crystal & symmetry & case & method & remark & highest Γ-point phonon frequency [1/cm] \\
\hline
B4N3P & Pm, No. 6 & - & r2SCAN & without LO-TO splitting & 1085 \\
Rb4LiI5 & R-3m, No. 166 & - & PBEsol & without LO-TO splitting & 210 \\
Ba2MgCaSe4 & P2/m, No. 10 & - & PBEsol & without LO-TO splitting & 220 \\
SnPb3C2Ge2 & Pmm2, No. 25 & under biaxial strain of -1.6% in the (001) plane & r2SCAN & without LO-TO splitting & 479 \\
BiGaTe3 & Cmc2_1, No. 36 & - & r2SCAN+D3(BJ) & without LO-TO splitting & 227 \\
Ba2MgS2Cl2 & I4/mmm, No. 139 & - & BLYP & without LO-TO splitting & 321 \\
HfTi4Mn & C2/m, No. 12 & (001) biaxial strain, ε_∥ = -3.6%, ε_⊥ = 0 & PBEsol & without LO-TO splitting & 315 \\
Ge2Sn3 & R3m, No. 160 & under biaxial strain of +4.5% in the (0001) plane & PET-OMAD-S (machine-learned potential) & without LO-TO splitting & 210 \\
TaNb2V2Mo & Cmmm, No. 65 & - & r2SCAN & without LO-TO splitting & 226 \\
RbKAuAs & Amm2, No. 38 & - & MACE-MPA-0 (machine-learned potential) & without LO-TO splitting & 201 \\
Mg2CdSc6In3 & C2/m, No. 12 & - & PBEsol & without LO-TO splitting & 285 \\
HfTiSnO6 & P312, No. 149 & at a pressure of 3 GPa & PBEsol & without LO-TO splitting & 725 \\